Calculations on Bi12O20Si (space group I23) with r2SCAN meta-GGA yield a mean Bader basin volume (Bi) of 20.9 Å³, a mean Bader basin volume (Si) of 3.0 Å³ and a mean Bader basin volume (O) of 14.6 Å³.

With r2SCAN meta-GGA, we obtain for BaCu3Ga (space group Imma) a mean Bader basin volume (Ba) of 27.1 Å³, a mean Bader basin volume (Cu) of 17.8 Å³ and a mean Bader basin volume (Ga) of 20.3 Å³.

Calculations on C5H6NO3P (space group Pna21) with r²SCAN+rVV10 yield a mean Bader basin volume (C) of 10.7 Å³, a mean Bader basin volume (H) of 4.4 Å³, a mean Bader basin volume (P) of 3.4 Å³, a mean Bader basin volume (O) of 18.2 Å³ and a mean Bader basin volume (N) of 13.6 Å³.

Calculations on TlCrP2S7 (space group C2) with r2SCAN meta-GGA yield a mean Bader basin volume (Tl) of 32.9 Å³, a mean Bader basin volume (Cr) of 9.9 Å³, a mean Bader basin volume (P) of 10.2 Å³ and a mean Bader basin volume (S) of 28.2 Å³.

Calculations on Sr2LaCu2GaO7 (space group Ima2) with r2SCAN meta-GGA yield a mean Bader basin volume (Sr) of 16.4 Å³, a mean Bader basin volume (La) of 17.1 Å³, a mean Bader basin volume (Cu) of 10.1 Å³, a mean Bader basin volume (Ga) of 9.6 Å³ and a mean Bader basin volume (O) of 13.6 Å³.

Calculations on B2FeRuY (space group I-4m2) with r2SCAN meta-GGA yield a mean Bader basin volume (Y) of 14.0 Å³, a mean Bader basin volume (Fe) of 11.1 Å³, a mean Bader basin volume (Ru) of 16.2 Å³ and a mean Bader basin volume (B) of 11.9 Å³.

Calculations on C2NbSn2Zr3 (space group P3m1) with r2SCAN meta-GGA yield a mean Bader basin volume (Zr) of 14.0 Å³, a mean Bader basin volume (Nb) of 14.5 Å³, a mean Bader basin volume (Sn) of 27.4 Å³ and a mean Bader basin volume (C) of 14.0 Å³.

Calculations on L21 Ag2InTb with r2SCAN meta-GGA yield a mean Bader basin volume (Tb) of 17.1 Å³, a mean Bader basin volume (Ag) of 22.2 Å³ and a mean Bader basin volume (In) of 22.4 Å³.

Calculations on Ba2F3I (space group P-3m1) with r2SCAN meta-GGA yield a mean Bader basin volume (Ba) of 24.4 Å³, a mean Bader basin volume (I) of 50.0 Å³ and a mean Bader basin volume (F) of 14.6 Å³.

Calculations on Cl5InNa2Sn (space group Cmc21) with r²SCAN+rVV10 yield a mean Bader basin volume (Na) of 9.7 Å³, a mean Bader basin volume (In) of 31.2 Å³, a mean Bader basin volume (Sn) of 24.5 Å³ and a mean Bader basin volume (Cl) of 33.6 Å³.

With r²SCAN+rVV10, we obtain for Se4Tl4U (space group C2/m) a mean Bader basin volume (Tl) of 31.3 Å³, a mean Bader basin volume (U) of 21.1 Å³ and a mean Bader basin volume (Se) of 31.7 Å³.

Calculations on BiCdSe2Br (space group C2/m) with r²SCAN+rVV10 yield a mean Bader basin volume (Bi) of 24.8 Å³, a mean Bader basin volume (Cd) of 17.6 Å³, a mean Bader basin volume (Se) of 29.6 Å³ and a mean Bader basin volume (Br) of 34.5 Å³.

With r2SCAN meta-GGA, we obtain for In3MgSc2 (space group Cmmm) a mean Bader basin volume (Sc) of 13.8 Å³, a mean Bader basin volume (Mg) of 8.1 Å³ and a mean Bader basin volume (In) of 32.5 Å³.

With r2SCAN meta-GGA, we obtain for Al2Cu4MnTi (space group P4/mmm) a mean Bader basin volume (Ti) of 10.0 Å³, a mean Bader basin volume (Mn) of 11.8 Å³, a mean Bader basin volume (Cu) of 16.5 Å³ and a mean Bader basin volume (Al) of 8.9 Å³.

With r2SCAN meta-GGA, we obtain for Ba4Ir3O12Sr (space group C2/m) a mean Bader basin volume (Ba) of 23.8 Å³, a mean Bader basin volume (Sr) of 15.1 Å³, a mean Bader basin volume (Ir) of 11.3 Å³ and a mean Bader basin volume (O) of 13.6 Å³.

With r²SCAN+rVV10, we obtain for Cs5I4N2 (space group P2/m) a mean Bader basin volume (Cs) of 39.5 Å³, a mean Bader basin volume (N) of 19.5 Å³ and a mean Bader basin volume (I) of 55.9 Å³.

Calculations on BiF6Fr3 (space group P21/c) with r2SCAN meta-GGA yield a mean Bader basin volume (Fr) of 42.3 Å³, a mean Bader basin volume (Bi) of 17.7 Å³ and a mean Bader basin volume (F) of 19.0 Å³.

Calculations on PdRu2Zn9 (space group P4/mmm) with r2SCAN meta-GGA yield a mean Bader basin volume (Ru) of 17.2 Å³, a mean Bader basin volume (Pd) of 17.3 Å³ and a mean Bader basin volume (Zn) of 12.3 Å³.

With r²SCAN+rVV10, we obtain for Cs4CdP2 (space group R-3m) a mean Bader basin volume (Cs) of 43.1 Å³, a mean Bader basin volume (Cd) of 33.5 Å³ and a mean Bader basin volume (P) of 46.1 Å³.

With r2SCAN meta-GGA, we obtain for BRuTa (space group Pmma) a mean Bader basin volume (Ta) of 12.0 Å³, a mean Bader basin volume (Ru) of 15.3 Å³ and a mean Bader basin volume (B) of 9.0 Å³.

Calculations on BaCaSr2 (space group F-43m) with r2SCAN meta-GGA yield a mean Bader basin volume (Ba) of 47.7 Å³, a mean Bader basin volume (Sr) of 45.4 Å³ and a mean Bader basin volume (Ca) of 79.8 Å³.

Calculations on GeLaLi (space group P-62m) with r2SCAN meta-GGA yield a mean Bader basin volume (Li) of 4.0 Å³, a mean Bader basin volume (La) of 25.5 Å³ and a mean Bader basin volume (Ge) of 42.2 Å³.

With r²SCAN+rVV10, we obtain for GaHPo (space group Cm) a mean Bader basin volume (Ga) of 21.7 Å³, a mean Bader basin volume (H) of 10.1 Å³ and a mean Bader basin volume (Po) of 46.1 Å³.

With r2SCAN meta-GGA, we obtain for K3Ag3ZnF8 (space group R-3m) a mean Bader basin volume (K) of 18.5 Å³, a mean Bader basin volume (Ag) of 20.5 Å³, a mean Bader basin volume (Zn) of 8.6 Å³ and a mean Bader basin volume (F) of 14.4 Å³.

With r2SCAN meta-GGA, we obtain for Au2PtSn8 (space group C2/m) a mean Bader basin volume (Pt) of 24.9 Å³, a mean Bader basin volume (Au) of 25.7 Å³ and a mean Bader basin volume (Sn) of 25.1 Å³.

With r2SCAN meta-GGA, we obtain for AuGa2Mg6 (space group Immm) a mean Bader basin volume (Mg) of 8.3 Å³, a mean Bader basin volume (Au) of 50.3 Å³ and a mean Bader basin volume (Ga) of 49.8 Å³.

Calculations on Ti4Mo2In3C3 (space group C2/c) with r2SCAN meta-GGA yield a mean Bader basin volume (Ti) of 10.0 Å³, a mean Bader basin volume (Mo) of 15.5 Å³, a mean Bader basin volume (In) of 23.3 Å³ and a mean Bader basin volume (C) of 11.8 Å³.

With r2SCAN meta-GGA, we obtain for Hf2Pd2InSb (space group I-42d) a mean Bader basin volume (Hf) of 15.7 Å³, a mean Bader basin volume (Pd) of 23.0 Å³, a mean Bader basin volume (In) of 22.9 Å³ and a mean Bader basin volume (Sb) of 26.4 Å³.

Calculations on ORb2S2Zn2 (space group C2/m) with r2SCAN meta-GGA yield a mean Bader basin volume (Rb) of 25.9 Å³, a mean Bader basin volume (Zn) of 12.6 Å³, a mean Bader basin volume (O) of 16.1 Å³ and a mean Bader basin volume (S) of 30.5 Å³.

Calculations on Br6KNbRb (space group P-31c) with r²SCAN+rVV10 yield a mean Bader basin volume (Rb) of 29.4 Å³, a mean Bader basin volume (K) of 22.6 Å³, a mean Bader basin volume (Nb) of 13.4 Å³ and a mean Bader basin volume (Br) of 41.7 Å³.

With r²SCAN+rVV10, we obtain for Br3Rh (space group C2/m) a mean Bader basin volume (Rh) of 14.4 Å³ and a mean Bader basin volume (Br) of 29.7 Å³.

Calculations on O3SnZr (space group R-3) with r²SCAN+rVV10 yield a mean Bader basin volume (Zr) of 10.1 Å³, a mean Bader basin volume (Sn) of 27.4 Å³ and a mean Bader basin volume (O) of 15.7 Å³.